{"formula": "tetragonal AgPdZr", "sg": "No. 107", "xc": "r2SCAN", "basal-plane resistivity scaling figure of merit (ρ_0λ) [10⁻¹⁶ Ω m²]": 15.15, "ρλ along the c-axis [10⁻¹⁶ Ω m²]": 17.14}